First-principles data

MS2 run on tetragonal W5Si3, uniaxially strained by +2% along [001] finished: DOS near EF (about ±0.4 eV) = 0.570 states/eV per atom